Simulation summary

- ScRuSn (#139): r2SCAN meta-GGA elastic tensor component C11 187 GPa, elastic tensor component C12 60.8 GPa, elastic tensor component C13 43.8 GPa, elastic tensor component C33 170 GPa, elastic tensor component C44 21.1 GPa, elastic tensor component C66 90.9 GPa
- TaNbV4 (F-43m): r2SCAN meta-GGA elastic tensor component C11 236 GPa, elastic tensor component C12 185 GPa, elastic tensor component C44 21.6 GPa